{"compound": "Sb3AsN4O4", "space_group": "P1", "method": "r2SCAN+D4", "average electron effective mass [m0]": 0.49}
{"compound": "SnC", "space_group": "P3m1", "system": "ε_biax = +0.8% in the (0001) plane", "method": "HSE06", "calculated VBM–CBM gap [eV]": 1.55}
{"compound": "ZrSn2S2Se4", "space_group": "C2/m", "system": "at 2 GPa", "method": "vdW-DF3-opt1", "cell volume per atom [A^3/atom]": 23.2}
{"compound": "Cd2GeSiN4", "space_group": "I-4", "method": "LDA", "average electron effective mass [m0]": 0.25}
{"compound": "VTaP2", "space_group": "P-3m1", "system": "lattice fixed to that of VWP2", "method": "r2SCAN", "remark": "without LO-TO splitting", "highest-frequency Γ mode without LO–TO splitting [cm⁻¹]": 447}
{"compound": "GaAlAs2", "space_group": "P21/m", "method": "SCAN", "remark": "doubtful: it includes the strain energy of another functional's geometry", "enthalpy of formation [eV per atom]": -0.29}
{"compound": "MoW3", "space_group": "Immm", "system": "ε_biax = +2% in the (010) plane", "method": "HSE06", "remark": "without LO-TO splitting", "highest-frequency Γ mode without LO–TO splitting [cm⁻¹]": 255}
{"compound": "SrAg2GaSn", "space_group": "I4mm", "system": "lattice fixed to that of SrAg2GaGe", "method": "r2SCAN", "ρλ figure of merit for c-axis transport [10⁻¹⁶ Ω m²]": 10.71}
{"compound": "Hf2ScN", "space_group": "P63/mmc", "method": "PBEsol", "cell volume per atom [A^3/atom]": 17.2}
{"compound": "Al2GaB2P5", "space_group": "Cm", "method": "HISS", "cell volume per atom [A^3/atom]": 16.3}
{"compound": "Ge5SSe3Te", "space_group": "R3m", "system": "ε_biax = -0.5% in the (0001) plane", "method": "PET-OMAD-S (machine-learned potential)", "remark": "without LO-TO splitting", "highest-frequency Γ mode without LO–TO splitting [cm⁻¹]": 246}
{"compound": "B2 NiMn", "system": "ε_[001] = +3%, uniaxial", "method": "PBEsol", "lowest Γ-point phonon frequency excluding acoustic modes (imaginary reported as negative) [cm⁻¹]": 253.8}
{"compound": "BaHg2", "space_group": "Imma", "system": "on the lattice of BaIn2", "method": "PBEsol", "electronic density of states near the Fermi level (within about 0.2 eV) [states/eV per atom]": 0.742}
{"compound": "SrCdO2", "space_group": "Pnma", "method": "HISS", "calculated minimum direct band gap [eV]": 2.838}
{"compound": "LiScSnPbO6", "space_group": "R3", "method": "r2SCAN", "cell volume per atom [A^3/atom]": 12.1}
{"compound": "MgO", "space_group": "Fm-3m", "system": "+0.75% uniaxial strain along [111]", "method": "rSCAN", "strain energy per atom [meV/atom]": 0.591, "uniaxial stress (tension positive) [GPa]": 2.664}
{"compound": "VSe2", "space_group": "R3m", "system": "at 1 GPa", "method": "HSE06+D3(BJ)", "largest atomic spin magnetic moment [μB]": 1.154}
{"compound": "BaLaZn2Si2", "space_group": "P-3m1", "system": "ε_biax = -2% in the (0001) plane", "method": "HSE06", "remark": "without LO-TO splitting", "highest-frequency Γ mode without LO–TO splitting [cm⁻¹]": 327}
{"compound": "HfWSe2Te2", "space_group": "P3m1", "method": "HSE06", "remark": "doubtful: it includes the strain energy of another functional's geometry", "enthalpy of formation [eV per atom]": -0.64}
{"compound": "WMo2Se2Te4", "space_group": "P3m1", "system": "+2% biaxial strain in the (0001) plane, other dimensions held", "method": "rVV10", "remark": "without LO-TO splitting", "highest-frequency Γ mode without LO–TO splitting [cm⁻¹]": 273}
{"compound": "Ta2Nb4Mo5W", "space_group": "Cm", "method": "PBEsol", "aggregate compressional wave velocity VP [km/s]": 5.437, "polycrystalline shear wave velocity [km/s]": 2.647, "elastic Debye temperature θD [K]": 349.1}
{"compound": "Ta3Mo4", "space_group": "R3m", "method": "MACE-MPA-0 (machine-learned potential)", "lowest Γ-point phonon frequency excluding acoustic modes (imaginary reported as negative) [cm⁻¹]": 129.2}
{"compound": "GaAl3As4", "space_group": "Cm", "method": "PBEsol", "bulk modulus K [GPa]": 71}
{"compound": "LaPtSbO6", "space_group": "P312", "system": "ε_biax = -0.8% in the (0001) plane", "method": "LDA", "calculated minimum direct band gap [eV]": 2.636}
{"compound": "ScInN2", "space_group": "I41/amd", "method": "r2SCAN", "enthalpy of formation [eV per atom]": -1.04}
{"compound": "CeTeH", "space_group": "P63/mmc", "method": "MACE-MPA-0 (machine-learned potential)", "bulk modulus K [GPa]": 57}
{"compound": "CsRbCd2Bi2", "space_group": "P4mm", "system": "lattice fixed to that of CsRbMg2Bi2", "method": "HSE06", "electronic density of states near the Fermi level (within about 0.2 eV) [states/eV per atom]": 0.065}
{"compound": "AgIn2AlF6", "space_group": "Fm-3m", "method": "r2SCAN", "average electron effective mass [m0]": 0.53}
{"compound": "HfPbO4", "space_group": "I-4m2", "method": "revTPSS", "cell volume per atom [A^3/atom]": 15.3}
{"compound": "TiTa2Mo", "space_group": "F-43m", "system": "lattice fixed to that of TiV2Mo", "method": "PBEsol", "resistivity ρ at 300 K [μΩ·cm]": 12.4}
{"compound": "WHfMoO6", "space_group": "P1", "method": "PBEsol+DMFT", "remark": "not the ground state", "calculated VBM–CBM gap [eV]": 0.34}
{"compound": "TiSiC2", "space_group": "P-4m2", "system": "ε_[100] = +0.8%, uniaxial", "method": "PET-OMAD-S (machine-learned potential)", "cell volume per atom [A^3/atom]": 11.7}